Compound & Space group & Theory & Result & experiment \\
\hline
BeGa2O4 & Fd-3m & DFT-r2SCAN & theoretical density 5.62 g/cm^3; cohesive energy Ec 5.22 eV/atom & - \\
NaTaN2 & R-3m & DFT-r2SCAN & theoretical density 8.10 g/cm^3; decomposition energy (negative if stable) -166 meV per atom; cohesive energy Ec 5.77 eV/atom & - \\
ThRhP & P63/mmc & DFT-r2SCAN & theoretical density 10.29 g/cm^3; electronic density of states at the Fermi level N(EF) 0.33 per eV per atom & - \\
monoclinic wolframite scandium niobate & - & DFT-r2SCAN & theoretical density 4.80 g/cm^3; decomposition energy (negative if stable) -54 meV per atom; cohesive energy Ec 6.98 eV/atom & - \\
ScNi3 & P6_3/mmc & DFT-r2SCAN & theoretical density 7.31 g/cm^3; decomposition energy (negative if stable) 51 meV per atom; cohesive energy Ec 4.85 eV/atom; electronic density of states at the Fermi level N(EF) 0.78 per eV per atom & - \\
K2Au2ZrTe4 & P4_2/mcm & r2SCAN+rVV10 & theoretical density 6.16 g/cm^3; decomposition energy (negative if stable) 27 meV per atom; cohesive energy Ec 3.66 eV/atom & - \\
LiAc2Ir3 & R-3m & DFT-PBE & theoretical density 14.17 g/cm^3; decomposition energy (negative if stable) 51 meV per atom; cohesive energy Ec 5.58 eV/atom; electronic density of states at the Fermi level N(EF) 0.67 per eV per atom & - \\
Ba2ScRh3 & Immm & DFT-r2SCAN & theoretical density 6.88 g/cm^3; cohesive energy Ec 4.42 eV/atom; electronic density of states at the Fermi level N(EF) 0.824 per eV per atom & - \\
NdEuNi3As4 & P4mm & DFT-r2SCAN & theoretical density 7.95 g/cm^3; decomposition energy (negative if stable) 45 meV per atom; electronic density of states at the Fermi level N(EF) 0.65 per eV per atom & - \\
Ir3ZnB2 & P6/mmm & DFT-r2SCAN & theoretical density 14.45 g/cm^3; decomposition energy (negative if stable) 191 meV per atom; cohesive energy Ec 5.96 eV/atom; electronic density of states at the Fermi level N(EF) 0.21 per eV per atom & - \\
magnesium (Mg) & P6_3/mmc & DFT-r2SCAN & theoretical density 1.65 g/cm^3; cohesive energy Ec 1.58 eV/atom; electronic density of states at the Fermi level N(EF) 0.394 per eV per atom & Mg (hcp, P63/mmc): density 1741 kg/m³, cohesive energy 1.53 eV per atom (0 K) \\
CaSiSe3 & P-1 & DFT-r2SCAN & theoretical density 3.38 g/cm^3; decomposition energy (negative if stable) 51 meV per atom; cohesive energy Ec 4.06 eV/atom & - \\
Pd4PtSnP & P4/nmm & DFT-r2SCAN & theoretical density 11.65 g/cm^3; decomposition energy (negative if stable) 68 meV per atom; cohesive energy Ec 4.58 eV/atom; electronic density of states at the Fermi level N(EF) 0.46 per eV per atom & - \\
BaIn2As2 & P6_3/mmc & r2SCAN+rVV10 & theoretical density 5.75 g/cm^3; decomposition energy (negative if stable) 7 meV per atom; cohesive energy Ec 3.53 eV/atom & - \\
GeSi10N12 & I-43m & DFT-r2SCAN & theoretical density 3.25 g/cm^3; decomposition energy (negative if stable) 57 meV per atom; cohesive energy Ec 5.81 eV/atom & - \\
BaPd(BO3)2 & R-3 & r2SCAN+rVV10 & theoretical density 4.89 g/cm^3; decomposition energy (negative if stable) 48 meV per atom; cohesive energy Ec 5.82 eV/atom & - \\